First-principles data

SevenNet-l3i5 (machine-learned potential) predicts that a freestanding sheet of TiSTe (remark: without LO-TO splitting) has a highest zone-center phonon frequency of 310 cm-1.